O vacancy near the interface of SiO2 on the (0001) and (000-1) faces of 4H-SiC, 3.1 Å into the amorphous SiO2 from interface 1, the Si face, (0001), of 4H-SiC against SiO2, total charge 0, reaction: Si-Si + a free H atom → Si• + H-Si, or a bridge of H by HISS + transition-state theory with a kT/h prefactor (remark: one path at one site in one model; the reactants have a lower arrangement; not checked against measurements) → log10 of the ZPE-corrected forward rate constant in s⁻¹ at 125 °C -2.7, log10 of the ZPE-corrected forward rate constant in s⁻¹ at 400 °C 3.9
Si dangling bond back-bonded to three Si atoms near the HfSiO4/Si(001) interface, 0.6 Å into the Si from interface 1, the upper (001) face of Si against HfSiO4, total charge 0, reaction: Si-H + H′2 → Si-H′ + HH′ by r²SCAN + transition-state theory with a kT/h prefactor (remark: one path at one site in one model; the same calculation in HSE06 missed its lab check) → log10 of the ZPE-corrected forward rate constant in s⁻¹ at 125 °C -8.0, log10 of the ZPE-corrected forward rate constant in s⁻¹ at 400 °C 0.8, log10(k_rev/s⁻¹) with zero-point energy correction at 125 °C -8.0, log10(k_rev/s⁻¹) with zero-point energy correction at 400 °C 0.8
regular O atom near the interface of SiO2 on Si0.75Ge0.25(001) strained to Si, 0.2 Å into the Si0.75Ge0.25 from interface 2, total charge +1, reaction: H in a bond of the channel → H on the interface's O by HSE06 + transition-state theory with a kT/h prefactor (remark: one path at one site in one model; more than one step, with one saddle converged; not checked against measurements) → log10 of the ZPE-corrected forward rate constant in s⁻¹ at 125 °C -5.8, log10 of the ZPE-corrected forward rate constant in s⁻¹ at 400 °C 2.1, log10(k_rev/s⁻¹) with zero-point energy correction at 125 °C -5.1, log10(k_rev/s⁻¹) with zero-point energy correction at 400 °C 2.5
three-coordinated Si defect (2 × N, 1 × O neighbors) near the interface of Si(001) with Si4O5N2, 1.9 Å into the amorphous Si4O5N2 from interface 1, total charge 0, reaction: Si-Cl + H2O → Si-OH + HCl by HISS + transition-state theory with a kT/h prefactor (remark: one path at one site in one model; more than one step, with one saddle converged; not checked against measurements) → log10 of the ZPE-corrected forward rate constant in s⁻¹ at 125 °C -10.6, log10 of the ZPE-corrected forward rate constant in s⁻¹ at 400 °C -0.7, log10(k_rev/s⁻¹) with zero-point energy correction at 125 °C -16.9, log10(k_rev/s⁻¹) with zero-point energy correction at 400 °C -4.5
Si(001)/SiO2 system, Si dangling bond (backed by three Si, a centre of the Pb family) near the interface, 0.9 Å into the Si from interface 1, total charge 0, reaction: Si-H + H′2 → Si-H′ + HH′ by r²SCAN+rVV10 + transition-state theory with a kT/h prefactor (remark: one path at one site in one model; the same calculation in HSE06 missed its lab check) → log10 of the ZPE-corrected forward rate constant in s⁻¹ at 125 °C -20.3, log10 of the ZPE-corrected forward rate constant in s⁻¹ at 400 °C -6.5, log10(k_rev/s⁻¹) with zero-point energy correction at 125 °C -18.2, log10(k_rev/s⁻¹) with zero-point energy correction at 400 °C -5.2
Ge dangling bond back-bonded to three Ge atoms near the GeO2/Ge(001) interface, 0.9 Å into the Ge from interface 1, total charge +1, reaction: Ge-H → bare Ge + H in a nearby bond by HISS + transition-state theory with a kT/h prefactor (remark: one path at one site in one model; a carrier stays in the bands, so the reacting atoms have another charge; not checked against measurements) → log10 of the ZPE-corrected forward rate constant in s⁻¹ at 125 °C -15.6, log10 of the ZPE-corrected forward rate constant in s⁻¹ at 400 °C -3.7, log10(k_rev/s⁻¹) with zero-point energy correction at 125 °C 3.5, log10(k_rev/s⁻¹) with zero-point energy correction at 400 °C 7.5
N vacancy near the interface of a Si3N4 layer on the polar faces of Al0.25Ga0.75N, 0.8 Å into the Al0.25Ga0.75N from interface 2, the N face, (000-1), of Al0.25Ga0.75N against Si3N4, total charge +2, reaction: H in the N vacancy → the vacancy + H on a nearby anion by HSE06 + transition-state theory with a kT/h prefactor (remark: one path at one site in one model; not checked against measurements) → log10 of the ZPE-corrected forward rate constant in s⁻¹ at 125 °C -10.4, log10 of the ZPE-corrected forward rate constant in s⁻¹ at 400 °C -0.7, log10(k_rev/s⁻¹) with zero-point energy correction at 125 °C -28.4, log10(k_rev/s⁻¹) with zero-point energy correction at 400 °C -11.3
SiO2/Si0.5Ge0.5(001) interface with the Si0.5Ge0.5 strained to Si, Si dangling bond (backed by two Si and one Ge, a centre of the Pb family) near the interface, 0.9 Å into the Si0.5Ge0.5 from interface 1, total charge 0, reaction: Si-H → bare Si + H on a nearby anion by RPBE + transition-state theory with a kT/h prefactor (remark: one path at one site in one model; the same calculation in HSE06 missed its lab check) → log10 of the ZPE-corrected forward rate constant in s⁻¹ at 125 °C -9.0, log10 of the ZPE-corrected forward rate constant in s⁻¹ at 400 °C 0.2
Ga DB backed by three N atoms near the interface of SiO2 with the polar faces of GaN, 0.7 Å into the GaN from interface 1, the Ga face, (0001), of GaN against SiO2, total charge 0, reaction: Ga-H → bare Ga + H on a nearby anion by HSE06 + transition-state theory with a kT/h prefactor (remark: one path at one site in one model; more than one step, with one saddle converged; not checked against measurements) → log10 of the ZPE-corrected forward rate constant in s⁻¹ at 125 °C -18.1, log10 of the ZPE-corrected forward rate constant in s⁻¹ at 400 °C -5.2, log10(k_rev/s⁻¹) with zero-point energy correction at 125 °C 7.0, log10(k_rev/s⁻¹) with zero-point energy correction at 400 °C 9.7
Si dangling bond back-bonded to three Si atoms near the Al2O3/Si(001) interface, 0.5 Å into the Si from interface 2, the lower (001) face of Si against Al2O3, total charge 0, reaction: Si-H → bare Si + H on a nearby anion by r²SCAN + transition-state theory with a kT/h prefactor (remark: one path at one site in one model; the same calculation in HSE06 missed its lab check) → log10 of the ZPE-corrected forward rate constant in s⁻¹ at 125 °C -9.2, log10 of the ZPE-corrected forward rate constant in s⁻¹ at 400 °C 0.0, log10(k_rev/s⁻¹) with zero-point energy correction at 125 °C 5.5, log10(k_rev/s⁻¹) with zero-point energy correction at 400 °C 8.7
an N dangling bond (backed by three Si) near the interface of Si3N4 on Si(111), 5.2 Å into the amorphous Si3N4 from interface 1, total charge 0, reaction: N-H + H′2 → N-H′ + HH′ by HSE06 + transition-state theory with a kT/h prefactor (remark: one path at one site in one model; more than one step, with one saddle converged; not checked against measurements) → log10 of the ZPE-corrected forward rate constant in s⁻¹ at 125 °C -5.6, log10 of the ZPE-corrected forward rate constant in s⁻¹ at 400 °C 2.2, log10(k_rev/s⁻¹) with zero-point energy correction at 125 °C -5.6, log10(k_rev/s⁻¹) with zero-point energy correction at 400 °C 2.2
a-HfO2/a-SiO2 interface with a nearby oxygen vacancy, 1.4 Å into the amorphous SiO2 from interface 2, total charge +1, reaction: H in the O vacancy → the vacancy + H on a nearby anion by HSE06 + transition-state theory with a kT/h prefactor (remark: one path at one site in one model; an end point may not be fully relaxed; may include a change elsewhere in the stack; more than one step, with one saddle converged; the reactants have a lower arrangement; not checked against measurements) → log10 of the ZPE-corrected forward rate constant in s⁻¹ at 125 °C -25.1, log10 of the ZPE-corrected forward rate constant in s⁻¹ at 400 °C -9.3